rhombohedral Ca2PCl (space group R-3m)
functional: r2SCAN+rVV10
calculated density: 2.43 g cm⁻³
formation energy ΔEcp relative to the most competing phases: 17 meV per atom
cohesive energy: 4.28 eV atom⁻¹

Ta Σ5(310) with Be and Si
functional: GGA-PBE
excess energy per unit grain boundary area: -0.729 J/m^2
solute embrittlement potency (EP): -1.02 eV per solute
energy of segregation of the least tightly bound solute: -2.31 eV
expansion normal to the grain boundary: 0.678 angstrom

hexagonal ScAlCS (space group P6_3mc)
functional: r²SCAN
computed minimum direct band gap: 1.95 eV

CaMg2F6 (space group P-31m)
functional: r²SCAN
net magnetic moment μ: 0.00 Bohr magnetons per atom

NC–Si(O)–NH–Si–CH3 dimers at +1% strain
functional: GGA-PBE
steric and strain contribution to the energy: 0.94 eV per dimer
electron removal energy: 5.85 eV

ilmenite cadmium metastannate
functional: G0W0@r2SCAN
computed fundamental band gap from G₀W₀: 3.14 eV
measured: band gap 3.07 eV (ilmenite)

cubic Rh3PbB (space group Pm-3m)
functional: r²SCAN
net magnetic moment μ: 0.00 Bohr magnetons per atom

(1 1 0) tetragonal Pd2B surface (space group I4/mcm)
functional: GGA-PBE
surface energy σ: 1.00 J/m^2

0.05% Nb-doped Cu with 200 nm grains and Σ5(100) twist GBs
functional: our DFT code (PBE) with saddles
GB self-diffusion activation energy (solute-covered boundary): 1.19 eV
residual solute concentration in the matrix: 0.018 at%
energy of the segregated relative to the unsegregated state: -0.620 eV
decimal logarithm of the life in hours: 3.91

monoclinic W2O3Se5 (space group Cc)
functional: r2SCAN+rVV10
heat of formation: -0.79 eV atom⁻¹

Pt/Re/Ru(0001) at −1% strain, 170 °C
functional: RPBE
d-band centroid: -3.02 eV
lowest second-layer exchange energy: 0.23 eV
ΔE_ads(CO): -0.872 eV

Sn–VO pair (threefold O site) in HfO2 at Δμ(O) = −2 eV
functional: HSE
thermodynamic trap depth for the first electron: 2.30 eV
lattice relaxation energy for the first electron: 1.68 eV
E_opt of the first trapped electron: 3.98 eV
binding energy Eb: 0.417 eV

CsGaSe2-mC16
functional: r2SCAN+rVV10
V/N: 33.3 Å3/atom

trigonal PbNiMnO6 (space group P312)
functional: r2SCAN+U
calculated density: 7.30 g cm⁻³

900 °C-grown Si with 10^20.16/cm³ Ga doping
functional: VASP (PBEsol with hybrid band edges)
log10 p (cm^-3): 20.16
compensating charge density (log10 of the value in cm⁻³): 17.53
log10 of the solubility limit in cm⁻³: 19.47
chemical potential excess over saturation: 0.333 eV

monoclinic RbLiF2 (space group C2/c)
functional: DD-r2SCANH with spin-orbit coupling
lowest direct band-to-band transition energy minus band gap in DD-r2SCANH: 0.00 eV

Be-doped (10^19.5 cm⁻³) CuAlS2 alloyed with 3% CuGaS2 and grown at 950 °C with an anion share of 1 and a Cu share of 1
functional: VASP (PBEsol with hybrid band edges)
log10 p (cm^-3): 14.71
compensating charge density (log10 of the value in cm⁻³): 19.37
chemical potential excess over saturation: -0.220 eV

HF + HCOOH (T = 250 °C, p = 3000 Pa)
functional: B3LYP-D3(BJ)
remark: the pressure is the additive's, beside 1,000 Pa of HF
additive-assisted transition-state energy on nitride: -0.34 eV
TS energy of the additive-assisted pathway on oxide: 0.23 eV

SrAuN (space group C2/m), (11-1) surface
functional: r2SCAN+rVV10
surface energy σ: 0.55 J/m^2

tetragonal VCo (space group P4/mmm)
functional: GGA-PBE
V/N: 11.7 Å3/atom

hexagonal MgTaN2 (space group P6_3/mmc)
functional: r²SCAN
V/N: 10.3 Å3/atom

LiSc2CF2 (space group P-3m1)
functional: the learned potential PET-MAD, at its own relaxed structure and not DFT's
equilibrium volume predicted by a machine-learned interatomic potential: 11.71 Å3/atom
MLFF-predicted E_form after MLFF relaxation: -2.251 eV atom⁻¹
MLIP energy above competing phases (MLIP-relaxed structures): 81 meV per atom

Ca4GeSbF (space group I4mm), ion: Ca, by: vacancy, directions: 1
functional: a learned potential (on structures that it relaxed and DFT didn't)
MLIP energy barrier for calcium migration via the vacancy mechanism: 0.67 eV

Ge impurity in strained Si(001) under Cl (ε = +3.5%, Δμ_Cl = −0.005 eV)
functional: r²SCAN
surface energy per unit area: 0.383 J/m^2
distance to the nearest phase transition: 0.99 eV
energy of the segregated relative to the unsegregated state: -0.0371 eV

orthorhombic YScS3 (space group Pnma), H interstitial defect (H(i))
functional: r2SCAN, against HSE06's band edges
Hi donor level below the CBM: 0.92 eV
acceptor ionization energy: 1.84 eV
deepest defect energy level (above the VBM or below the CBM, whichever is closer): 0.92 eV

hexagonal ScPdAs (space group P6_3mc)
functional: r2SCAN+rVV10
V/N: 17.5 Å3/atom

Pd3Au/Pt/Ru(0001)
functional: RPBE with the computational hydrogen electrode
overpotential η of oxygen reduction: 0.456 V

4H-SiC:Al ([Al] = 10^20.2 cm⁻³, growth temperature 2200 °C, anion share 1)
functional: VASP (PBEsol)
log10 p (cm^-3): 19.77
log10 of the solubility limit in cm⁻³: 20.70
chemical potential excess over saturation: -0.512 eV

(1 0 0) NaCl-type yttrium monosulphide surface
functional: r²SCAN
vacuum work function: 2.25 eV

(0001) trigonal Y2CuO2Cl3 surface (space group P3m1), alternate slab termination
functional: r2SCAN+rVV10
surface energy σ: 0.13 J/m^2

ZnTe–5% MgTe solid solution with 10^19.55 cm⁻³ P doping, grown at 700 °C (anion share 0.45)
functional: VASP (PBEsol with hybrid band edges)
log10 p (cm^-3): 19.54
compensating charge density (log10 of the value in cm⁻³): 17.96
chemical potential excess over saturation: 0.502 eV

monoclinic BiCoO3 (bismuth cobaltate) (space group P2_1/m)
functional: r2SCAN+U
net magnetic moment μ: 0.00 Bohr magnetons per atom